Calculations on BaSrLa2CoTe2O12 (space group R3) with GGA-PBEsol yield a formation energy of -2.2 eV/atom. With r2SCAN+D3(BJ), we obtain for NbWMo2Se8 (space group Imm2) a formation energy of -0.8 eV/atom. Calculations on Sn2TiGe3Se12 (space group P1) with MACE-MPA-0 (machine-learned potential) yield a formation energy of -0.3 eV/atom. Calculations on Rb2NaCrI6 (space group P-3m1) with HSE yield a formation energy of -1.3 eV/atom. With GGA-PBEsol, we obtain for In2Ga3P4Sb (space group R3m) a formation energy of -0.2 eV/atom. Calculations on BaMoS3 (space group Pm-3m) with HSE yield a formation energy of -1.1 eV/atom. With GGA-PBEsol, we obtain for Y2AgGe6 (space group Amm2) a formation energy of -0.4 eV/atom. With HSE, we obtain for SnAu2SbBi2 (space group Cm) (remark: doubtful: it relaxed to a cell whose proportions differ from the given one's by over 8%) a formation energy of 0.0 eV/atom. Calculations on Sr2La2CuW2O12 (space group R-3m) with GGA-PBEsol yield a formation energy of -2.7 eV/atom. Calculations on ZrNiZnSi2 (space group I-4m2) with r2SCAN+rVV10 yield a formation energy of -0.6 eV/atom. With r²SCAN, we obtain for Sn2Cd2S3Te (space group P4mm) a formation energy of -0.4 eV/atom. Calculations on H2GaCl5 (space group P1) with rev-vdW-DF2 yield a formation energy of -0.9 eV/atom. With AM05, we obtain for Ti2Ir6B (space group Fm-3m) (remark: doubtful: it includes the strain energy of another functional's geometry) a formation energy of -0.7 eV/atom. Calculations on Pb2SiS4 (space group Ama2) with GGA-PBEsol yield a formation energy of -0.6 eV/atom. Calculations on Cu2In (space group I4/mmm) with GGA-PBEsol yield a formation energy of 0.0 eV/atom. In experiments on Cu2In (η, P63/mmc), the formation enthalpy is -24 kJ/mol. Calculations on Na4CsH5 (space group R-3m) with r²SCAN yield a formation energy of -0.2 eV/atom.